Relaxed structures from a DFT study of these cases:
- an N vacancy with added F near the interface of h-BN on monolayer MoS2
- an N vacancy near the interface of h-BN on monolayer MoS2

They can include metastable forms and reference structures, such as a clean host or a free molecule. Learned potentials proposed many of the starting structures, and made any amorphous part.

A periodic cell (B126FMo26N125S52, charge +1, net moment 1 μB), relaxed in r2SCAN+rVV10:
330
Lattice="11.4384 0 0 0 19.8119 0 0 0 16.3476" pbc="T T T"
S 1.687 0.654 1.524
S 10.044 1.413 1.531
S 6.968 2.176 1.534
S 3.89 2.937 1.534
S 0.81 3.697 1.536
S 9.166 4.46 1.536
S 6.088 5.221 1.536
S 3.012 5.981 1.535
S 11.37 6.743 1.535
S 8.287 7.504 1.534
S 5.209 8.263 1.532
S 2.131 9.024 1.53
S 10.488 9.785 1.528
S 7.407 10.544 1.528
S 4.329 11.306 1.524
S 1.246 12.065 1.516
S 9.604 12.828 1.517
S 6.53 13.595 1.52
S 3.45 14.358 1.509
S 0.364 15.123 1.507
S 8.726 15.889 1.516
S 5.655 16.654 1.515
S 2.568 17.416 1.509
S 10.924 18.177 1.518
S 7.849 18.942 1.526
S 4.774 19.705 1.523
Mo 11.367 0.14 3.079
Mo 8.287 0.902 3.088
Mo 5.209 1.665 3.087
Mo 2.13 2.425 3.089
Mo 10.488 3.188 3.092
Mo 7.407 3.951 3.092
Mo 4.33 4.713 3.092
Mo 1.251 5.475 3.092
Mo 9.608 6.237 3.092
Mo 6.528 6.998 3.091
Mo 3.451 7.759 3.09
Mo 0.371 8.521 3.087
Mo 8.728 9.282 3.086
Mo 5.648 10.042 3.085
Mo 2.569 10.805 3.08
Mo 10.927 11.567 3.077
Mo 7.847 12.326 3.078
Mo 4.767 13.09 3.074
Mo 1.687 13.85 3.06
Mo 10.043 14.612 3.064
Mo 6.968 15.377 3.074
Mo 3.891 16.14 3.061
Mo 0.807 16.902 3.066
Mo 9.167 17.664 3.075
Mo 6.089 18.428 3.078
Mo 3.011 19.193 3.069
S 1.691 0.639 4.637
S 10.049 1.405 4.643
S 6.966 2.17 4.645
S 3.89 2.931 4.645
S 0.812 3.694 4.647
S 9.167 4.459 4.648
S 6.088 5.222 4.648
S 3.012 5.984 4.648
S 11.37 6.748 4.646
S 8.288 7.509 4.646
S 5.209 8.269 4.645
S 2.131 9.033 4.642
S 10.489 9.795 4.639
S 7.408 10.552 4.64
S 4.326 11.316 4.636
S 1.248 12.081 4.629
S 9.608 12.839 4.63
S 6.527 13.599 4.631
S 3.442 14.366 4.62
S 0.363 15.111 4.603
S 8.731 15.883 4.629
S 5.645 16.646 4.628
S 2.578 17.413 4.604
S 10.925 18.171 4.625
S 7.848 18.931 4.637
S 4.767 19.694 4.634
F 0.881 16.821 6.937
B 1.787 16.032 7.626
B 4.931 6.706 7.946
N 6.293 7.179 7.941
N 3.843 7.649 7.949
N 1.421 14.701 7.903
N 3.049 16.588 7.923
B 4.911 0.099 8.011
N 8.719 0.115 8.039
N 6.27 0.573 7.995
N 3.818 1.036 8.017
B 8.996 1.536 8.047
B 6.548 1.993 7.993
B 4.097 2.461 8
N 7.91 2.466 8.021
N 5.459 2.93 7.978
N 3.012 3.403 8.024
B 8.189 3.884 8.027
B 5.739 4.349 7.972
B 3.29 4.822 7.999
N 7.101 4.821 7.989
N 4.652 5.29 7.961
N 2.202 5.764 8.018
B 9.829 5.769 8.046
B 7.38 6.237 7.977
N 8.742 6.709 8.004
B 2.48 7.179 7.984
B 0.03 7.652 8.007
N 1.392 8.122 7.987
B 9.019 8.124 7.981
B 6.572 8.594 7.952
N 10.381 8.597 7.985
B 4.122 9.062 7.963
N 7.933 9.069 7.962
B 1.67 9.534 7.977
N 5.484 9.537 7.965
N 3.034 10.004 7.984
B 10.658 10.009 7.973
N 0.582 10.483 7.972
B 8.21 10.482 7.986
B 5.763 10.948 8.014
N 9.572 10.96 7.985
B 3.314 11.411 8.03
N 7.124 11.429 8.021
B 0.86 11.891 7.994
N 2.224 12.355 8.04
B 9.846 12.37 8.015
N 11.21 12.849 8
B 2.511 13.752 8.027
B 0.056 14.249 7.997
B 5.734 17.549 8.048
B 3.293 18.006 8.015
N 7.092 18.03 8.039
N 4.638 18.49 8.025
B 7.356 19.449 8.018
B 2.462 0.578 8.078
B 0.009 1.082 8.099
N 1.374 1.516 8.089
N 10.359 2.002 8.081
B 1.652 2.942 8.067
B 10.639 3.421 8.083
N 0.564 3.879 8.087
N 9.551 4.354 8.068
B 0.841 5.297 8.057
N 11.191 6.237 8.052
N 4.674 11.889 8.056
B 7.397 12.839 8.062
B 4.951 13.296 8.087
N 8.763 13.323 8.057
N 6.309 13.78 8.105
N 3.862 14.239 8.074
B 9.022 14.729 8.1
B 6.573 15.188 8.11
N 10.414 15.223 8.121
B 4.142 15.644 8.057
N 7.936 15.673 8.107
N 5.486 16.134 8.103
B 8.164 17.086 8.085
N 9.539 17.582 8.123
N 2.178 18.938 8.123
B 9.791 19.002 8.105
N 11.157 19.459 8.135
B 10.525 16.613 8.224
B 0.82 18.626 8.231
N 4.923 0.106 11.294
B 8.734 0.108 11.314
N 2.472 0.577 11.302
B 6.284 0.579 11.299
N 0.02 1.049 11.309
B 3.834 1.051 11.3
B 1.383 1.523 11.309
N 9.007 1.521 11.299
N 6.556 1.992 11.287
B 10.368 1.995 11.305
N 4.106 2.464 11.288
B 7.917 2.466 11.291
N 1.654 2.935 11.293
B 5.467 2.937 11.285
B 3.016 3.409 11.289
N 10.641 3.407 11.287
B 0.565 3.881 11.288
N 8.19 3.879 11.277
N 5.739 4.351 11.274
B 9.552 4.352 11.28
N 3.288 4.822 11.276
B 7.101 4.823 11.274
N 0.837 5.294 11.275
B 4.65 5.295 11.274
B 2.199 5.766 11.275
N 9.824 5.766 11.27
N 7.373 6.237 11.267
B 11.186 6.238 11.272
N 4.922 6.709 11.268
B 8.735 6.709 11.269
N 2.471 7.181 11.268
B 6.284 7.181 11.268
N 0.02 7.653 11.267
B 3.833 7.652 11.269
B 1.382 8.124 11.27
N 9.007 8.124 11.266
N 6.556 8.596 11.267
B 10.369 8.595 11.269
N 4.105 9.068 11.268
B 7.918 9.066 11.27
N 1.654 9.539 11.268
B 5.467 9.538 11.271
B 3.016 10.01 11.271
N 10.642 10.011 11.271
B 0.565 10.481 11.273
N 8.191 10.482 11.274
N 5.74 10.954 11.273
B 9.552 10.952 11.279
N 3.288 11.426 11.27
B 7.101 11.424 11.28
N 0.837 11.898 11.272
B 4.65 11.896 11.275
B 2.199 12.368 11.272
N 9.825 12.369 11.284
N 7.374 12.841 11.287
B 11.187 12.839 11.284
N 4.923 13.313 11.275
B 8.735 13.31 11.296
N 2.471 13.785 11.264
B 6.284 13.783 11.29
N 0.021 14.257 11.281
B 3.834 14.255 11.274
B 1.383 14.727 11.277
N 9.008 14.728 11.302
N 6.557 15.201 11.295
B 10.369 15.197 11.304
N 4.106 15.673 11.272
B 7.918 15.671 11.312
N 1.654 16.144 11.272
B 5.468 16.144 11.293
B 3.017 16.615 11.282
N 10.641 16.615 11.296
B 0.567 17.086 11.295
N 8.191 17.088 11.313
N 5.74 17.559 11.295
B 9.551 17.56 11.321
N 3.289 18.031 11.286
B 7.101 18.032 11.311
N 0.838 18.503 11.296
B 4.652 18.503 11.297
B 2.202 18.976 11.305
N 9.825 18.974 11.315
N 7.374 19.446 11.304
B 11.186 19.448 11.32
B 0.016 1.054 14.541
N 1.377 1.526 14.533
B 9.004 1.525 14.541
N 10.365 1.997 14.507
N 7.915 2.468 14.537
B 1.649 2.941 14.512
N 3.011 3.412 14.537
B 10.637 3.412 14.478
N 0.56 3.883 14.47
B 8.187 3.883 14.518
N 9.548 4.354 14.474
B 3.283 4.827 14.546
N 7.098 4.825 14.547
B 0.832 5.298 14.486
N 2.193 5.77 14.521
B 9.82 5.769 14.489
N 11.181 6.241 14.481
N 8.731 6.712 14.524
B 0.015 7.655 14.524
N 1.377 8.128 14.546
B 9.003 8.127 14.547
N 10.364 8.599 14.544
B 5.735 10.959 14.528
B 3.285 11.43 14.524
N 7.096 11.431 14.524
N 4.646 11.903 14.492
N 2.195 12.374 14.521
B 7.368 12.846 14.505
B 4.918 13.317 14.467
N 8.73 13.318 14.531
B 2.468 13.788 14.505
N 6.279 13.789 14.463
N 3.829 14.26 14.461
N 1.378 14.731 14.536
B 9.001 14.732 14.545
B 6.551 15.203 14.486
B 4.101 15.674 14.485
N 7.912 15.675 14.524
N 5.462 16.147 14.482
N 3.011 16.618 14.521
B 5.734 17.561 14.533
B 4.917 0.109 14.578
N 8.731 0.11 14.574
B 2.466 0.582 14.566
N 6.28 0.581 14.582
N 3.828 1.053 14.576
B 6.553 1.997 14.57
B 4.1 2.469 14.568
N 5.463 2.939 14.575
B 5.735 4.355 14.57
N 4.645 5.298 14.577
B 7.37 6.241 14.554
B 4.918 6.713 14.587
B 2.466 7.185 14.551
N 6.28 7.184 14.588
N 3.828 7.657 14.585
B 6.552 8.6 14.579
B 4.101 9.072 14.574
N 7.914 9.072 14.568
B 1.65 9.543 14.56
N 5.463 9.544 14.57
N 3.012 10.016 14.558
B 10.637 10.014 14.565
N 0.56 10.487 14.566
B 8.185 10.487 14.556
N 9.547 10.959 14.565
B 0.834 11.901 14.555
B 9.819 12.374 14.559
N 11.182 12.845 14.564
B 0.016 14.26 14.563
N 10.364 15.203 14.575
B 1.65 16.146 14.551
B 10.636 16.618 14.592
N 0.561 17.09 14.59
B 8.184 17.09 14.562
N 9.546 17.562 14.595
B 3.284 18.033 14.554
N 7.095 18.033 14.559
B 0.833 18.506 14.588
N 4.645 18.505 14.554
N 2.194 18.977 14.576
B 9.82 18.978 14.588
B 7.369 19.449 14.577
N 11.182 19.45 14.581

A periodic cell (B126FMo26N125S52, charge +2), relaxed in r2SCAN+rVV10:
330
Lattice="11.4384 0 0 0 19.8119 0 0 0 16.3476" pbc="T T T"
S 10.772 0.563 1.543
S 7.691 1.325 1.534
S 4.611 2.088 1.532
S 1.533 2.852 1.532
S 9.893 3.611 1.53
S 6.812 4.373 1.526
S 3.731 5.138 1.525
S 0.654 5.901 1.525
S 9.015 6.662 1.524
S 5.933 7.425 1.523
S 2.852 8.189 1.523
S 11.214 8.951 1.524
S 8.136 9.714 1.525
S 5.053 10.476 1.525
S 1.973 11.237 1.528
S 10.334 12 1.531
S 7.253 12.762 1.531
S 4.171 13.521 1.534
S 1.091 14.285 1.542
S 9.45 15.048 1.544
S 6.369 15.806 1.538
S 3.287 16.566 1.545
S 8.571 18.09 1.545
S 5.489 18.852 1.538
S 2.409 19.615 1.544
S 0.21 17.33 1.557
Mo 9.008 0.06 3.097
Mo 5.931 0.821 3.09
Mo 2.853 1.585 3.092
Mo 11.211 2.347 3.091
Mo 8.131 3.107 3.085
Mo 5.052 3.87 3.083
Mo 1.973 4.633 3.083
Mo 10.333 5.394 3.082
Mo 7.253 6.155 3.08
Mo 4.173 6.918 3.08
Mo 1.094 7.68 3.08
Mo 9.455 8.441 3.08
Mo 6.374 9.203 3.08
Mo 3.293 9.965 3.082
Mo 0.214 10.726 3.084
Mo 8.574 11.488 3.085
Mo 5.493 12.249 3.086
Mo 2.413 13.009 3.091
Mo 10.77 13.771 3.095
Mo 7.689 14.534 3.094
Mo 4.611 15.295 3.095
Mo 1.531 16.057 3.108
Mo 9.887 16.822 3.109
Mo 6.808 17.584 3.097
Mo 3.732 18.346 3.099
Mo 0.652 19.11 3.108
S 7.688 1.336 4.645
S 4.614 2.098 4.643
S 1.534 2.862 4.642
S 9.891 3.621 4.64
S 6.812 4.379 4.638
S 3.732 5.143 4.637
S 0.653 5.904 4.636
S 9.014 6.663 4.636
S 5.933 7.425 4.635
S 2.852 8.187 4.636
S 11.213 8.947 4.637
S 8.135 9.709 4.637
S 5.053 10.47 4.638
S 1.973 11.227 4.64
S 10.332 11.988 4.643
S 7.252 12.752 4.642
S 4.174 13.511 4.644
S 6.37 15.802 4.648
S 5.492 18.859 4.649
S 10.767 0.578 4.653
S 1.093 14.269 4.652
S 9.445 15.035 4.653
S 3.298 16.564 4.654
S 0.211 17.33 4.676
S 8.562 18.097 4.655
S 2.418 19.625 4.653
N 6.053 0.839 7.936
N 0.338 10.739 7.937
B 0.612 12.139 7.948
N 6.054 14.038 7.942
B 6.322 15.443 7.946
B 7.133 19.711 7.947
B 4.696 0.377 7.96
N 8.502 0.367 7.964
B 2.259 0.883 7.997
N 3.609 1.317 7.966
B 11.226 1.359 7.991
N 1.153 1.789 7.98
B 8.773 1.798 7.96
B 6.328 2.264 7.953
N 10.136 2.264 7.965
B 3.883 2.743 7.961
N 7.69 2.728 7.96
B 1.43 3.219 7.956
N 5.242 3.201 7.969
N 2.791 3.674 7.961
B 10.413 3.689 7.962
N 0.337 4.146 7.95
B 7.963 4.151 7.994
B 5.516 4.621 8.012
N 9.324 4.619 7.987
B 3.066 5.093 7.983
N 6.876 5.087 8.035
B 0.612 5.566 7.961
N 4.426 5.557 8.025
N 1.974 6.029 7.972
B 9.598 6.036 8.005
N 10.959 6.502 7.977
B 4.699 6.971 8.048
N 8.509 6.973 8.05
B 2.248 7.443 7.984
N 3.609 7.91 8.023
B 11.233 7.915 7.974
N 1.157 8.384 7.96
B 8.781 8.385 8.034
N 10.142 8.857 7.989
B 3.882 9.32 8.01
N 7.691 9.326 8.049
B 1.43 9.792 7.951
N 5.241 9.794 8.036
N 2.792 10.264 7.965
B 10.414 10.264 7.964
B 7.961 10.733 8.003
B 5.513 11.201 7.995
N 9.323 11.211 7.971
B 3.068 11.667 7.957
N 6.872 11.679 7.986
N 4.423 12.15 7.963
N 1.974 12.618 7.951
B 9.589 12.612 7.961
B 7.137 13.083 7.954
N 10.958 13.096 7.965
B 4.7 13.553 7.954
N 8.502 13.562 7.956
B 2.266 14.002 7.985
N 3.606 14.51 7.976
B 11.223 14.478 8.014
N 1.148 14.968 8.037
B 8.745 14.957 7.974
N 10.139 15.441 8.027
B 3.906 15.906 7.994
N 7.686 15.926 7.959
N 5.24 16.4 7.964
B 7.921 17.338 7.973
B 5.506 17.814 7.962
N 9.311 17.828 8.026
B 3.083 18.3 8.038
N 6.863 18.29 7.951
N 4.417 18.763 7.983
B 9.568 19.255 8.015
N 10.94 19.718 8.042
B 7.148 6.503 8.062
N 6.059 7.441 8.081
B 6.331 8.852 8.062
B 1.579 16.261 8.081
B 10.218 16.803 8.06
N 2.797 16.88 8.055
F 0.33 17.339 8.126
B 0.646 18.98 8.082
N 1.984 19.24 8.055
N 2.248 0.837 11.239
N 11.235 1.309 11.24
N 2.248 14.045 11.238
N 11.236 14.517 11.225
B 1.16 14.983 11.235
N 8.785 14.989 11.237
N 6.334 15.461 11.249
B 10.145 15.455 11.234
N 3.883 15.933 11.236
N 1.432 16.404 11.19
B 2.798 16.876 11.235
N 10.419 16.876 11.189
B 0.342 17.348 11.218
N 7.968 17.348 11.235
N 5.517 17.82 11.247
B 9.326 17.822 11.234
N 3.066 18.291 11.225
N 0.614 18.763 11.19
B 1.98 19.238 11.236
N 9.601 19.235 11.225
B 10.961 19.711 11.236
N 4.699 0.366 11.252
B 8.51 0.37 11.255
B 6.061 0.841 11.263
B 3.611 1.313 11.26
B 1.159 1.785 11.255
N 8.784 1.781 11.254
N 6.333 2.252 11.262
B 10.144 2.257 11.26
N 3.882 2.724 11.26
B 7.694 2.728 11.267
N 1.43 3.195 11.257
B 5.243 3.199 11.268
B 2.792 3.67 11.265
N 10.417 3.667 11.26
B 0.34 4.141 11.265
N 7.966 4.139 11.265
N 5.515 4.61 11.266
B 9.327 4.613 11.268
N 3.064 5.082 11.264
B 6.876 5.084 11.27
N 0.613 5.553 11.264
B 4.425 5.555 11.269
B 1.974 6.026 11.268
N 9.6 6.025 11.265
N 7.149 6.497 11.267
B 10.961 6.497 11.268
N 4.697 6.969 11.267
B 8.51 6.969 11.27
N 2.246 7.44 11.266
B 6.059 7.44 11.27
B 3.608 7.911 11.269
N 11.234 7.912 11.265
B 1.157 8.382 11.268
N 8.783 8.384 11.266
N 6.332 8.856 11.267
B 10.144 8.854 11.269
N 3.881 9.327 11.266
B 7.693 9.326 11.27
N 1.43 9.799 11.264
B 5.242 9.797 11.269
B 2.792 10.268 11.268
N 10.417 10.271 11.263
B 0.34 10.739 11.266
N 7.966 10.743 11.264
N 5.515 11.215 11.263
B 9.327 11.21 11.266
N 3.064 11.686 11.26
B 6.877 11.683 11.267
N 0.613 12.158 11.254
B 4.427 12.155 11.265
B 1.976 12.625 11.259
N 9.601 12.63 11.253
N 7.15 13.102 11.257
B 10.962 13.096 11.255
N 4.699 13.574 11.254
B 8.511 13.569 11.258
B 6.061 14.043 11.26
B 3.612 14.514 11.253
B 7.694 15.931 11.251
B 5.246 16.404 11.255
B 6.878 18.294 11.255
B 4.431 18.766 11.254
N 7.15 19.706 11.251
N 6.062 7.441 14.449
N 0.342 17.347 14.422
N 8.513 0.364 14.55
B 2.248 0.837 14.513
N 3.609 1.308 14.546
B 11.236 1.309 14.518
N 1.159 1.78 14.524
N 10.147 2.252 14.547
B 7.968 4.141 14.534
B 5.518 4.613 14.518
N 9.329 4.612 14.536
B 3.067 5.084 14.54
N 6.879 5.084 14.496
N 4.429 5.555 14.503
B 9.601 6.028 14.522
B 7.151 6.499 14.47
N 10.963 6.498 14.547
B 4.701 6.97 14.482
N 8.512 6.97 14.479
B 2.25 7.441 14.544
N 3.612 7.912 14.506
B 8.784 8.385 14.497
B 6.334 8.855 14.469
N 10.146 8.857 14.539
B 3.884 9.327 14.519
N 7.695 9.328 14.48
N 5.245 9.799 14.492
B 7.967 10.741 14.523
B 5.517 11.213 14.528
N 6.878 11.686 14.534
N 10.964 13.103 14.547
N 8.513 13.574 14.55
B 2.249 14.045 14.523
N 3.61 14.518 14.524
B 11.236 14.516 14.504
N 1.159 14.989 14.476
B 8.785 14.988 14.529
N 10.147 15.46 14.483
B 3.882 15.932 14.509
N 7.696 15.932 14.537
B 1.432 16.403 14.451
N 5.243 16.404 14.534
N 2.792 16.876 14.459
B 10.419 16.875 14.464
B 7.968 17.346 14.531
B 5.516 17.819 14.544
N 9.33 17.818 14.485
B 3.065 18.291 14.482
B 0.614 18.762 14.451
N 4.426 18.762 14.526
N 1.975 19.234 14.461
B 9.602 19.234 14.505
N 10.963 19.705 14.473
B 4.699 0.366 14.556
N 6.061 0.837 14.582
B 8.785 1.781 14.559
B 6.334 2.254 14.573
B 3.883 2.725 14.557
N 7.696 2.725 14.565
B 1.432 3.196 14.555
N 5.245 3.197 14.556
N 2.794 3.667 14.556
B 10.419 3.669 14.555
N 0.342 4.139 14.564
B 0.615 5.556 14.56
N 1.978 6.026 14.551
B 11.236 7.913 14.554
N 1.16 8.384 14.567
B 1.432 9.799 14.576
N 2.794 10.271 14.56
B 10.418 10.271 14.562
N 0.342 10.743 14.586
N 9.329 11.215 14.552
B 3.066 11.685 14.562
B 0.615 12.158 14.569
N 4.428 12.158 14.551
N 1.977 12.631 14.56
B 9.602 12.629 14.555
B 7.151 13.1 14.555
B 4.699 13.572 14.552
N 6.061 14.045 14.559
B 6.333 15.46 14.552
N 6.878 18.29 14.555
B 7.151 19.706 14.568

A periodic cell (B126FMo26N125S52, charge +2), relaxed in r2SCAN+rVV10:
330
Lattice="11.4384 0 0 0 19.8119 0 0 0 16.3476" pbc="T T T"
S 10.84 0.515 1.545
S 7.759 1.276 1.536
S 4.679 2.039 1.533
S 1.601 2.803 1.534
S 9.961 3.563 1.531
S 6.881 4.324 1.528
S 3.8 5.089 1.527
S 0.722 5.852 1.527
S 9.084 6.613 1.526
S 6.002 7.376 1.526
S 2.92 8.14 1.526
S 11.282 8.902 1.527
S 8.205 9.665 1.528
S 5.122 10.427 1.528
S 2.041 11.189 1.531
S 10.402 11.951 1.534
S 7.322 12.713 1.534
S 4.239 13.472 1.537
S 1.16 14.236 1.545
S 9.519 14.999 1.546
S 6.437 15.757 1.541
S 3.355 16.517 1.547
S 8.639 18.041 1.547
S 5.557 18.803 1.54
S 2.477 19.565 1.546
S 0.278 17.28 1.559
Mo 9.076 0.011 3.099
Mo 5.999 0.772 3.092
Mo 2.921 1.536 3.094
Mo 11.28 2.299 3.093
Mo 8.2 3.058 3.087
Mo 5.121 3.82 3.085
Mo 2.042 4.584 3.085
Mo 10.401 5.345 3.084
Mo 7.322 6.105 3.082
Mo 4.241 6.869 3.082
Mo 1.162 7.632 3.083
Mo 9.523 8.392 3.083
Mo 6.443 9.154 3.083
Mo 3.362 9.916 3.085
Mo 0.283 10.677 3.087
Mo 8.642 11.439 3.088
Mo 5.561 12.2 3.089
Mo 2.481 12.96 3.094
Mo 10.839 13.722 3.098
Mo 7.758 14.485 3.096
Mo 4.679 15.246 3.098
Mo 1.599 16.008 3.111
Mo 9.956 16.772 3.111
Mo 6.876 17.535 3.099
Mo 3.8 18.297 3.101
Mo 0.72 19.061 3.11
S 7.755 1.287 4.647
S 4.682 2.048 4.644
S 1.602 2.813 4.644
S 9.959 3.572 4.642
S 6.88 4.33 4.64
S 3.801 5.093 4.639
S 0.721 5.855 4.639
S 9.082 6.614 4.638
S 6.002 7.376 4.638
S 2.92 8.138 4.639
S 11.281 8.898 4.64
S 8.204 9.659 4.64
S 5.122 10.421 4.641
S 2.041 11.179 4.644
S 10.4 11.939 4.646
S 7.32 12.703 4.645
S 4.242 13.463 4.647
S 10.835 0.529 4.654
S 1.161 14.22 4.655
S 9.514 14.986 4.656
S 6.437 15.753 4.651
S 3.366 16.516 4.657
S 0.279 17.281 4.678
S 8.63 18.048 4.657
S 5.56 18.81 4.651
S 2.486 19.576 4.655
N 6.036 0.854 7.937
N 0.321 10.754 7.94
B 0.595 12.154 7.95
N 6.037 14.053 7.945
B 6.305 15.458 7.948
B 4.679 0.392 7.956
N 8.485 0.382 7.977
B 2.241 0.898 7.997
N 3.591 1.332 7.963
B 11.208 1.374 8
N 1.135 1.804 7.985
B 8.755 1.812 7.966
B 6.31 2.279 7.952
N 10.118 2.278 7.971
N 7.672 2.743 7.96
B 3.866 2.759 7.961
B 1.412 3.234 7.96
N 5.225 3.217 7.968
N 2.773 3.689 7.965
B 10.395 3.704 7.961
N 0.32 4.161 7.952
B 7.945 4.166 7.989
B 5.498 4.636 8.011
N 9.306 4.634 7.981
B 3.048 5.109 7.99
N 6.858 5.102 8.03
B 0.595 5.581 7.962
N 4.408 5.572 8.031
N 1.957 6.044 7.981
B 9.58 6.051 7.997
N 10.942 6.517 7.973
N 8.491 6.988 8.041
B 2.23 7.458 7.996
N 3.591 7.926 8.039
B 11.215 7.93 7.973
N 1.139 8.399 7.969
B 8.763 8.4 8.028
N 10.124 8.872 7.984
B 3.864 9.335 8.026
N 7.673 9.341 8.048
B 1.413 9.807 7.961
N 5.223 9.809 8.049
N 2.774 10.279 7.98
B 10.396 10.279 7.963
B 7.943 10.748 8.004
B 5.495 11.216 8.004
N 9.306 11.226 7.969
B 3.051 11.682 7.966
N 6.854 11.694 7.992
N 4.406 12.165 7.972
N 1.956 12.632 7.954
B 9.572 12.627 7.962
B 7.119 13.098 7.96
N 10.94 13.111 7.965
B 4.683 13.568 7.955
N 8.485 13.578 7.962
B 2.248 14.017 7.981
N 3.589 14.524 7.97
B 11.205 14.493 8.015
N 1.13 14.983 8.032
B 8.727 14.973 7.983
N 10.121 15.456 8.035
B 3.888 15.921 7.985
N 7.668 15.941 7.969
N 5.223 16.415 7.959
N 2.78 16.895 8.044
B 7.904 17.354 7.986
B 5.489 17.829 7.96
N 9.293 17.843 8.043
B 3.065 18.315 8.03
N 6.846 18.305 7.959
N 4.399 18.778 7.976
B 9.551 19.27 8.031
B 7.116 19.726 7.955
B 7.131 6.518 8.058
B 4.681 6.987 8.058
N 6.041 7.456 8.085
B 6.313 8.867 8.068
B 1.561 16.276 8.072
B 10.2 16.818 8.073
F 0.312 17.354 8.13
B 0.628 18.995 8.089
N 1.966 19.255 8.053
N 10.922 19.733 8.055
N 2.228 0.855 11.241
N 11.215 1.327 11.241
N 2.228 14.063 11.241
N 11.215 14.534 11.229
B 1.139 15 11.238
N 8.764 15.006 11.24
B 10.124 15.473 11.237
N 3.863 15.95 11.239
N 1.411 16.422 11.192
B 2.777 16.893 11.237
N 10.399 16.893 11.192
B 0.322 17.365 11.221
N 7.948 17.366 11.239
N 5.497 17.837 11.249
B 9.306 17.839 11.237
N 3.046 18.309 11.227
N 0.594 18.78 11.192
B 1.96 19.256 11.238
N 9.581 19.252 11.228
B 10.941 19.729 11.238
N 4.679 0.384 11.254
B 8.489 0.388 11.257
B 6.041 0.859 11.265
B 3.591 1.331 11.261
B 1.139 1.803 11.256
N 8.764 1.798 11.256
N 6.312 2.27 11.264
B 10.124 2.275 11.262
N 3.861 2.742 11.262
B 7.673 2.745 11.269
N 1.41 3.213 11.258
B 5.223 3.217 11.27
B 2.772 3.688 11.268
N 10.397 3.685 11.262
B 0.32 4.159 11.267
N 7.946 4.157 11.267
N 5.495 4.628 11.269
B 9.307 4.63 11.27
N 3.043 5.099 11.267
B 6.856 5.102 11.273
N 0.592 5.571 11.266
B 4.405 5.573 11.272
B 1.954 6.044 11.271
N 9.58 6.043 11.268
N 7.129 6.515 11.27
B 10.941 6.515 11.271
N 4.677 6.986 11.27
B 8.49 6.987 11.273
N 2.226 7.458 11.269
B 6.039 7.458 11.274
B 3.588 7.929 11.273
N 11.213 7.93 11.269
B 1.137 8.4 11.272
N 8.763 8.402 11.27
N 6.311 8.874 11.27
B 10.124 8.871 11.272
N 3.86 9.345 11.269
B 7.673 9.343 11.273
N 1.409 9.816 11.268
B 5.222 9.815 11.273
B 2.771 10.286 11.271
N 10.397 10.288 11.267
B 0.32 10.756 11.269
N 7.946 10.761 11.267
N 5.495 11.233 11.267
B 9.307 11.228 11.269
N 3.044 11.704 11.263
B 6.857 11.701 11.27
N 0.593 12.175 11.258
B 4.406 12.173 11.268
B 1.955 12.643 11.262
N 9.581 12.647 11.257
N 7.13 13.12 11.26
B 10.942 13.113 11.258
N 4.679 13.592 11.257
B 8.491 13.587 11.261
B 6.041 14.06 11.264
B 3.591 14.532 11.255
N 6.314 15.479 11.252
B 7.674 15.949 11.254
B 5.226 16.422 11.257
B 6.858 18.311 11.258
B 4.41 18.783 11.255
N 7.13 19.724 11.253
N 0.32 17.365 14.423
N 8.492 0.382 14.54
B 2.226 0.855 14.517
B 11.214 1.327 14.514
N 1.137 1.798 14.524
N 10.125 2.269 14.544
B 7.946 4.159 14.543
B 5.496 4.631 14.524
N 9.308 4.63 14.547
B 3.046 5.102 14.539
N 6.857 5.102 14.506
N 4.407 5.573 14.503
N 1.956 6.044 14.548
B 9.58 6.046 14.535
B 7.129 6.517 14.479
B 4.679 6.988 14.479
N 8.491 6.988 14.494
B 2.229 7.459 14.538
N 6.04 7.459 14.451
N 3.59 7.93 14.496
B 8.763 8.403 14.509
B 6.312 8.874 14.47
B 3.862 9.345 14.51
N 7.673 9.346 14.488
N 5.223 9.817 14.486
B 7.946 10.759 14.529
B 5.495 11.231 14.525
N 6.856 11.704 14.535
N 4.406 12.176 14.55
B 2.227 14.063 14.533
N 3.588 14.536 14.536
B 11.215 14.534 14.51
N 1.138 15.008 14.486
B 8.764 15.006 14.528
N 10.126 15.479 14.483
B 3.86 15.95 14.522
N 7.675 15.95 14.534
B 1.41 16.422 14.46
N 5.222 16.422 14.544
N 2.771 16.894 14.473
B 10.397 16.893 14.46
B 7.947 17.364 14.525
B 5.494 17.837 14.55
N 9.308 17.836 14.476
B 3.043 18.309 14.493
B 0.593 18.78 14.451
N 4.404 18.78 14.536
N 1.954 19.252 14.467
B 9.58 19.252 14.495
N 10.942 19.723 14.466
B 4.677 0.384 14.563
N 6.04 0.855 14.585
N 3.588 1.326 14.553
B 8.764 1.799 14.556
B 6.312 2.272 14.577
B 3.861 2.743 14.562
N 7.674 2.742 14.569
B 1.41 3.214 14.556
N 5.223 3.215 14.562
N 2.772 3.686 14.556
B 10.397 3.687 14.559
N 0.321 4.157 14.566
B 0.594 5.574 14.564
N 10.942 6.516 14.557
B 11.215 7.931 14.561
N 1.139 8.402 14.565
N 10.124 8.874 14.551
B 1.411 9.817 14.573
N 2.773 10.289 14.553
B 10.397 10.289 14.571
N 0.321 10.761 14.591
N 9.307 11.233 14.561
B 3.045 11.703 14.56
B 0.593 12.176 14.575
N 1.955 12.649 14.565
B 9.58 12.647 14.561
B 7.129 13.118 14.557
N 10.943 13.121 14.554
B 4.678 13.59 14.556
N 8.491 13.592 14.552
N 6.04 14.063 14.562
B 6.312 15.477 14.555
N 6.857 18.308 14.552
B 7.129 19.724 14.564
